Crystal  Symmetry  Method  Result
PrIrSi  I41md  r2SCAN meta-GGA  cell volume per atom 21.3 A^3/atom
Zn9O8(OH)F  P21  HSE06+D3  cell volume per atom 11.4 A^3/atom
Mo₅P₆  P-62m, no. 189  r2SCAN meta-GGA  mass per unit volume 6.52 g/cm³; energy relative to the most stable decomposition products 140 meV atom⁻¹; cohesive energy (E_coh) 4.93 eV per atom; total density of states (TDOS) at E_F 0.31 per eV per atom
ordered Sn₀.₅Si₀.₅F₃  R-3, no. 148  r²SCAN+rVV10  magnetic moment 0.00 Bohr magnetons per atom